Calculated properties

Crystal	Symmetry	Case	Theory	Remark	Result
Cu7Zn2	P-62m, no. 189	neutral Cu vacancy defect (12-fold site), 27-atom cell	PBEsol+D3(BJ)	-	DOS near EF (about ±0.4 eV) 0.292 states/eV per atom
BaAuGa	P213, no. 198	-	PET-OMAD-S (machine-learned potential)	without LO-TO splitting	ω_max(Γ) 204 1/cm
scheelite-type ZrGeO4	-	Mn replacing Ge, 25% Mn	DFT (r2SCAN)	-	net spin magnetisation per cell 3 μ_B; largest on-site spin moment 2.522 μ_B
NbW3Si8	P4/mmm, no. 123	As replacing Si (site 4 of 4), 1 in 32	DFT (r2SCAN)	-	DOS near EF (about ±0.4 eV) 0.181 states/eV per atom